When layered hexagonal GaN co-doped with 12.5 cat% Li and 25 cat% Hf, held flat (zero external stress, random alloy modelled by one Ga30Hf12Li6N48 SQS) is calculated with r²SCAN+rVV10 (remark: not checked against measurements), the a-axis length is 3.445 angstrom and the c-axis lattice parameter is 4.576 angstrom.
We ran DFT-PBEsol on rock salt GaN with Be on 12.5% of the cation sites and Ti on 12.5% of the cation sites (stress-free, one quasi-random Ga36Be6Ti6N48 cell) (remark: not checked against measurements) and found that its a-axis length is 4.215 angstrom.
In experiments on Ta4N5 (I4/m), a = 6.84, c = 4.241 Å (tetragonal). When Ta4N5 [I4/m, No. 87] is calculated with DFT (r2SCAN), the unit cell dimension a is 6.871 angstrom and the c-axis lattice parameter is 4.273 angstrom.
We ran r²SCAN+rVV10 on ZnS with 41.7% cation-site Mg doping in the layered-hexagonal (h-BN-type) phase, layers held planar (zero external stress, random alloy modelled by one Zn28Mg20S48 SQS) (remark: not checked against measurements) and found that its a-axis length is 4.087 angstrom and its c-axis lattice parameter is 5.523 angstrom.
We ran hybrid DFT (HSE06) on ZrO2 (polar orthorhombic Pca2₁) doped with Na on 6.25% of the cation sublattice and charge-balanced by vacancies on 4.69% of O sites (zero external stress, random alloy modelled by one Zr30Na2O61 SQS) (remark: not checked against measurements) and found that its a-axis length is 5.245 angstrom, its lattice parameter b is 5.068 angstrom and its c-axis lattice parameter is 5.132 angstrom.
When ZnO with 25% cation-site Be doping in the layered-hexagonal (h-BN-type) phase, layers held planar (epitaxially strained to the (0001) plane of the wurtzite phase at -3% biaxial strain, single Zn36Be12O48 SQS) is calculated with DFT (r2SCAN) (remark: not checked against measurements), the a-axis length is 3.005 angstrom and the c-axis lattice parameter is 5.726 angstrom.
When Ba/W co-substituted Pca2₁ Hf0.5Zr0.5O2 (Ba on 3.12% of cation sites, W on 3.12% of cation sites) (zero external stress, random alloy modelled by one Hf15Zr15BaWO64 SQS) is calculated with DFT-PBEsol (remark: not checked against measurements), the a-axis length is 5.265 angstrom, the lattice parameter b is 5.060 angstrom and the c-axis lattice parameter is 5.084 angstrom.
When (Ga, Gd)-codoped AlN in the rocksalt structure (8.33% and 8.33% of cation sites, respectively) (zero external stress, random alloy modelled by one Al40Ga4Gd4N48 SQS) is calculated with DFT (LDA) (remark: not checked against measurements), the a-axis length is 4.134 angstrom.
We ran DFT (r2SCAN) on layered hexagonal (held flat) AlN with Ga on 16.7% of the cation sites and Y on 16.7% of the cation sites (stress-free, one quasi-random Al32Ga8Y8N48 cell) (remark: not checked against measurements) and found that its a-axis length is 3.412 angstrom and its c-axis lattice parameter is 4.440 angstrom.
When (Ga, Lu)-codoped AlN in the rocksalt structure (12.5% and 12.5% of cation sites, respectively) (zero external stress, random alloy modelled by one Al36Ga6Lu6N48 SQS) is calculated with DFT (LDA) (remark: not checked against measurements), the a-axis length is 4.144 angstrom.
When layered hexagonal Al0.67Sc0.33N co-doped with 8.33 cat% Mg and 8.33 cat% Si, held flat (zero external stress, random alloy modelled by one Al24Sc16Si4Mg4N48 SQS) is calculated with DFT (r2SCAN) (remark: not checked against measurements), the a-axis length is 3.445 angstrom and the c-axis lattice parameter is 4.285 angstrom.
When layered hexagonal (held flat) Zn0.67Mg0.33O with S on 8.33% of the anion sites (stress-free, one quasi-random Zn32Mg16O44S4 cell) is calculated with DFT (LDA) (remark: not checked against measurements), the a-axis length is 3.439 angstrom and the c-axis lattice parameter is 4.450 angstrom.
When layered hexagonal GaN co-doped with 4.17 cat% Ca and 4.17 cat% Ge, held flat (zero external stress, random alloy modelled by one Ga44Ca2Ge2N48 SQS) is calculated with DFT (r2SCAN) (remark: not checked against measurements), the a-axis length is 3.333 angstrom and the c-axis lattice parameter is 4.715 angstrom.
We ran DFT-PBEsol on a periodic stack of TiO2 and GeO2 (101) layers sharing one rutile lattice (alternating 1 and 3 cation planes, zero stress, space group P21/c, ideal rutile axes) (remark: not checked against measurements) and found that its unit-cell dimension a is 4.457 angstrom, its b is 4.458 angstrom, its c-axis lattice constant is 2.915 angstrom, its volume per f.u. is 28.96 Å^3 and its largest deviation of α, β or γ from 90° is 0.2 °.
When perovskite CaTiO3 with 2 Bi substituting for Ca and 1 Ca vacancy per 8 formula units (most stable of the arrangements considered, mechanically free, symmetry Pm, pseudocubic a, b, c from shortest to longest) is calculated with DFT-PBEsol (remark: not checked against measurements), the unit-cell dimension a is 3.814 angstrom, the b is 3.817 angstrom, the c-axis lattice constant is 3.836 angstrom and the volume per f.u. is 55.83 Å^3.
We ran DFT-PBEsol on sphalerite-type GaN with Be and Hf occupying 8.33% and 8.33% of the cation sublattice, respectively (zero external stress, random alloy modelled by one Ga40Be4Hf4N48 SQS) (remark: not checked against measurements) and found that its a-axis length is 4.493 angstrom.